a Si dangling bond (backed by two N and one O) near the interface of Si4O5N2 on Si(001) (4.1 Å into the amorphous Si4O5N2 from interface 1) was studied in HISS (remark: one site in one model; shallow levels aren't counted), where its equilibrium trap charge state with EF at Ev of Si equals 1 e and its q(EF = EC), Si equals 0.00 e.

Within TASK, nitrogen vacancy near the Si2N2O/Si(001) interface (0.4 Å into the Si from interface 2, at a site bonded to 3 Si) (remark: one site in one model; shallow levels aren't counted) is found to have an equilibrium trap charge state with EF at Ev of Si of 1 e and a q(EF = EC), Si of -1 e.